Cs2ZnCl2Br2 in I4/mmm was studied in PET-OMAD-S (machine-learned potential), where its stiffness matrix element C44 equals 3.50 GPa, its Voigt-Reuss-Hill Poisson ratio ν_VRH equals 0.311, its polycrystalline longitudinal sound velocity equals 2.537 km s⁻¹, its polycrystalline shear wave velocity equals 1.328 km s⁻¹ and its Debye temperature ΘD from the average sound velocity equals 139.3 K.
Within hybrid DFT (HSE06), PdPtIn2 in Fm-3m is found to have a stiffness matrix element C44 of 57.79 GPa and a Voigt-Reuss-Hill Poisson ratio ν_VRH of 0.387.
In7PAs5Sb in R3m, no. 160 was studied in PET-OMat-S (machine-learned potential), where its stiffness matrix element C44 equals 21.08 GPa, its Voigt-Reuss-Hill Poisson ratio ν_VRH equals 0.285, its Vickers hardness (empirical model) equals 3.568 GPa, its polycrystalline longitudinal sound velocity equals 3.876 km s⁻¹, its polycrystalline shear wave velocity equals 2.124 km s⁻¹ and its Debye temperature ΘD from the average sound velocity equals 226.5 K.
Within PET-OMat-S (machine-learned potential), the V-Zn compound V3Zn in P4/mmm, no. 123 is found to have a stiffness matrix element C44 of 45.12 GPa, a Voigt-Reuss-Hill Poisson ratio ν_VRH of 0.348, a polycrystalline longitudinal sound velocity of 5.729 km s⁻¹, a polycrystalline shear wave velocity of 2.766 km s⁻¹ and a Debye temperature ΘD from the average sound velocity of 386.5 K.
GaB2P3 in P3m1, no. 156 was studied in WC, where its stiffness matrix element C44 equals 70.89 GPa, its Voigt-Reuss-Hill Poisson ratio ν_VRH equals 0.236, its Vickers hardness (empirical model) equals 11.79 GPa, its polycrystalline longitudinal sound velocity equals 7.965 km s⁻¹, its polycrystalline shear wave velocity equals 4.679 km s⁻¹ and its Debye temperature ΘD from the average sound velocity equals 636.1 K.
Within hybrid DFT (HSE06), OsPdP (osmium palladium phosphide) in F-43m, no. 216 is found to have a stiffness matrix element C44 of 71.84 GPa, a Voigt-Reuss-Hill Poisson ratio ν_VRH of 0.317, a polycrystalline longitudinal sound velocity of 5.679 km s⁻¹, a polycrystalline shear wave velocity of 2.940 km s⁻¹ and a Debye temperature ΘD from the average sound velocity of 404.4 K.
Within MACE-MPA-0 (machine-learned potential), SnSc4C2Sb in P-6m2, no. 187 is found to have a stiffness matrix element C44 of 48.11 GPa, a Voigt-Reuss-Hill Poisson ratio ν_VRH of 0.230, a polycrystalline longitudinal sound velocity of 5.648 km s⁻¹, a polycrystalline shear wave velocity of 3.344 km s⁻¹ and a Debye temperature ΘD from the average sound velocity of 418.7 K.
TaCo2P2 in P-3m1 was studied in MACE-MPA-0 (machine-learned potential), where its stiffness matrix element C44 equals 101.0 GPa, its Voigt-Reuss-Hill Poisson ratio ν_VRH equals 0.312, its polycrystalline longitudinal sound velocity equals 5.543 km s⁻¹, its polycrystalline shear wave velocity equals 2.895 km s⁻¹ and its Debye temperature ΘD from the average sound velocity equals 410.1 K.